Q: What does r²SCAN give for Pt₄Cr₂Si (I4/mmm, tetragonal)?
A: The largest atomic moment is 3.24 μB, the magnetisation is 0.00 T, the size of the spin polarisation at Fermi level is 0.00 % and the lead of parallel spins over the best other order is -407 meV per magnetic atom.

Task: estimate the r²SCAN result for Mo₂NiN₃ (P6₃/mmc, hexagonal).
Answer: largest atomic moment 1.22 μB, magnetisation 0.00 T, size of the spin polarisation at Fermi level 0.00 % and lead of parallel spins over the best other order -50 meV per magnetic atom

Task: estimate the r²SCAN result for a (011̄2) slab of BaHg₂As₂O₈ (R3̄, rhombohedral).
Answer: surface energy 0.42 J/m²

Task: estimate the r²SCAN result for ZrPd₂CoO₆ (P1, triclinic).
Answer: net moment 0.00 μB per atom